rVV10 run on trigonal Nb₂Se₃ in P3m1, #156, 2D sheet, 3 layers finished: DOS within ~0.2 eV of EF = 0.515 states/eV per atom
DFT-PBEsol run on Bi3Sb2Te2 in C2/m finished: DOS within ~0.2 eV of EF = 0.305 states/eV per atom
AM05 run on trigonal LaYZn₂In₂(11-20) in P-3m1, #164, 9.3 Å film finished: DOS within ~0.2 eV of EF = 0.756 states/eV per atom
hybrid DFT (HSE06) run on tetragonal Ca₂PtAu in P4/mmm, #123 (remark: doubtful) finished: DOS within ~0.2 eV of EF = 0.314 states/eV per atom